Computed values

[r²SCAN] cubic Ru9Zn7Sb8 (space group #225), Cu at infinite dilution (remark: it replaces Ru; with a chemical potential of -0.12 eV for the replaced atom): heat of solution from its element = -0.44 eV
[HSE06] monoclinic HfO2 (space group P21/c), Ba on Hf's site next to S on O's site (remark: the host may rearrange around Ba_Hf(0)): binding energy (positive if they attract) (between neutral defects) = 3.03 eV
[r²SCAN] rhombohedral BiGaF6(01-12) slab (space group #148), top layer F, then 2 F, from the bulk band edges: ionization potential = 8.70 eV
[r²SCAN+rVV10] orthorhombic Y3C(011) slab (space group #71), top layer Y, then C and, on the other side, top layer Y, then Y and C: mean surface energy = 1.12 J/m², mean tensile surface stress averaged over directions = 0.9 N/m
[r²SCAN with HSE06 band edges] orthorhombic Y2ZnS4 (space group #62), zinc-on-sulfur antisite, Wyckoff 8d, x = 0.17, y = 0.52, z = 0.25, optimal growth conditions for forming this defect (remark: further charges may be stable): formation energy with Fermi level in mid gap = 1.77 eV
[r²SCAN] cubic MgTiIrAl(100) slab (space group #216), top layer a half-occupied layer of TiAl, then MgIr: work function = 3.46 eV
[r²SCAN+rVV10] AcHBrCl (space group R3m): layer thickness between outermost nuclei = 3.79 Å, layer strain when freed = -0.2 %, layer spacing in the crystal = 6.65 Å, shortest contact between layers = 3.79 Å
[r²SCAN+rVV10 with HSE06 band edges] Rb3Sb2Br9 (space group P21/c), Br vacancy, site 4e at 0.18 0.7 0.61: unpaired electrons (charge +1) = 0.00, unpaired electrons (charge 0) = 1, unpaired electrons (charge -1) = 0.00
[r²SCAN] tetragonal Sr2CuFeO3S (space group #129): volume = 14.8 Å³ per atom
[HSE06] orthorhombic NaCdAs (space group #62), holmium-for-sodium substitution (remark: further charges may be stable; 4f levels left out): transition level above valence band (+2/+1) = 0.23 eV, transition level below conduction band (+2/+1) = 0.00 eV, transition level above valence band (+1/0) = 0.23 eV, transition level below conduction band (+1/0) = 0.00 eV
[r²SCAN] ZnSnP14 (space group Pnma): energy above hull = 0.0 meV/atom, cohesive energy = 3.35 eV/atom, density = 3.02 g/cm³, formation energy with spin-orbit coupling = -0.088 eV/atom
[HSE06] monoclinic Ga4SnS7 (space group #7), sulfur-on-tin antisite: transition level above valence band (+2/+1) = 0.08 eV, transition level below conduction band (+2/+1) = 3.16 eV, transition level above valence band (+1/0) = 0.27 eV, transition level below conduction band (+1/0) = 2.97 eV, transition level above valence band (0/-2) = 1.68 eV, transition level below conduction band (0/-2) = 1.56 eV
[HSE06] monoclinic Mg3Al14O24 (space group #8), chlorine-for-oxygen substitution, position 2a, x/a = 0.27, y/b = 0, z/c = 0.63 (remark: further charges may be stable): transition level above valence band (+1/0) = 6.35 eV, transition level below conduction band (+1/0) = 0.08 eV, transition level above valence band (0/-1) = 6.38 eV, transition level below conduction band (0/-1) = 0.05 eV
[r²SCAN+rVV10] vacancy-ordered double perovskite Rb2PdBr6(331) slab, top layer 2 Br (out of RbBr3), then RbBr (out of RbBr3) and Pd, from the bulk band edges: electron affinity = 6.12 eV
[HSE06] YCrO3 (space group Pnma), (001) surface, ending in O over 2 O and Y, from the bulk band edges: ionization potential = 5.69 eV
[r²SCAN] monoclinic Ca4Ni3C5 (space group #12), Si at infinite dilution (remark: it replaces C): heat of solution at saturation = 1.99 eV, change of volume = 11.2 Å³ per solute atom